When VF3 [Pm-3m, No. 221] is calculated with rSCAN (remark: doubtful: the run may have ended in a false, metastable or unconverged electronic or spin state), the average DOS within approximately ±0.4 eV of the Fermi level is 0.608 states/eV per atom.
When MgIn3Ga2O8 [Imm2, No. 44] is calculated with HSE06, the average DOS within approximately ±0.4 eV of the Fermi level is 0.083 states/eV per atom and the MgGa5O8–MgIn5O8 mixing energy (F-43m endmembers as reference) is 16.55 meV atom⁻¹.
We ran PBEsol+D3(BJ) on Ga3In2Bi3Sb2 [C2, No. 5] and found that its average DOS within approximately ±0.4 eV of the Fermi level is 0.079 states/eV per atom.
We ran HSE06 on Sc3HfNb2P6 [C2/m, No. 12] and found that its average DOS within approximately ±0.4 eV of the Fermi level is 0.284 states/eV per atom.